DFT results

Calculations on Mg₃CdRh₂ (Cmmm) with r²SCAN yield a volume of 16.2 Å³/atom.

Calculations on TiSn2Se6 (C2/m) (-1% biaxial strain in the (001) plane) with optB88-vdW yield a volume of 25.1 Å³/atom.

With vdW-DF-cx, we obtain for Ru₂CaSiGe (I4mm) a volume of 17.3 Å³/atom.

Calculations on AgPdZr₄ (I422) with EAM (force field) yield a volume of 21.3 Å³/atom.